Calculated properties

Compound & System & Theory & Remark & Ionization potential (IP) [eV] \\
\hline
TeI (tellurium(I) iodide) & nanosheet, +0.75% biaxial strain in its plane & r²SCAN & - & 5.6 \\
Sb$_{2}$Se$_{2}$Te & nanosheet, +1.5% biaxial strain in its plane & GGA-PBE & doubtful & 5.6 \\
WS2 & sheet & PBE0@PBE & - & 6.3 \\
Sn$_{2}$Pb$_{2}$I$_{7}$Br & nanosheet, +2% biaxial strain in its plane & GGA-PBEsol & doubtful & 6.1 \\
GeSb$_{2}$S$_{4}$ & nanosheet & MS2 & doubtful & 6.1 \\
ordered Mo$_{0.5}$W$_{0.5}$S$_{2}$ & nanosheet & rSCAN & - & 6.1 \\
GeSc2SeTe3 & sheet & HSEsol & doubtful & 4.9 \\
Sb$_{2}$SeTe$_{2}$ & nanosheet, +2.4% biaxial strain in its plane & GGA-PBE & - & 5.2 \\
AlP (aluminum monophosphide) & nanosheet & LDA & - & 5.5 \\
AlN & sheet & HSE06 & - & 6.1 \\
BiSbTe3 & sheet, -1.5% uniaxial strain in its plane, at right angles to a shortest lattice vector & GGA-PBEsol & - & 5.1 \\
GeSSe & nanosheet & GGA-PBE & doubtful & 5.8 \\
ordered MoS$_{1.5}$Se$_{0.5}$ & nanosheet, -0.5% biaxial strain in its plane & MS2 & doubtful & 5.7 \\
HAlO2 & sheet, +2.4% uniaxial strain in its plane, at right angles to a shortest lattice vector, other dimensions held & revPBE & - & 5.9 \\
SnSe2 & sheet & PBEsol+D3(BJ) & - & 6.1 \\
SnBiSbTe4 & sheet, +2% biaxial strain in its plane & GGA-PBE & - & 5.1 \\
Ge$_{2}$CO$_{2}$ & nanosheet, +1.5% biaxial strain in its plane & PBE+D3 & - & 7.8 \\
HfS$_{2}$ (hafnium(IV) sulfide) & nanosheet & LAK & - & 7.0 \\
Hf$_{2}$ZrSe$_{6}$ (hafnium zirconium selenide) & nanosheet, +3% biaxial strain in its plane & GGA-PBE & - & 5.7 \\
GeSe (germanium(II) selenide) & nanosheet, +2% biaxial strain in its plane & GGA-PBE & - & 4.8 \\
HfO$_{2}$ (hafnium(IV) oxide) & nanosheet & HSE06 & - & 9.1 \\
Mo2S3Te & sheet, +3% biaxial strain in its plane & GGA-PBEsol & - & 5.4 \\
Bi$_{4}$Sb$_{2}$Te$_{9}$ & nanosheet & PBE+D3 & doubtful & 5.1 \\
WSeTe & sheet & r²SCAN & doubtful & 5.5 \\
Sb2Se3 & sheet & GGA-PBE & - & 5.3 \\
HfPtS2Se2 & sheet & HSE03 & - & 5.9 \\
InAsSTe$_{2}$ & nanosheet & PW91 & doubtful & 5.7 \\
Bi$_{3}$SbTe$_{6}$ & nanosheet, +1.2% uniaxial strain along a shortest lattice vector & revPBE+D3(BJ) & - & 5.1 \\
MoWS$_{3}$Se & nanosheet, +1.6% uniaxial strain in its plane, at right angles to a shortest lattice vector, other dimensions held & GGA-PBEsol & doubtful & 5.9 \\
PtTe$_{2}$ (platinum ditelluride) & nanosheet & GGA-PBE & - & 4.8 \\
NiSbS$_{3}$ & nanosheet & GGA-PBEsol & - & 4.8 \\
Ge2SeTe & sheet & PBE0@PBE & - & 4.7 \\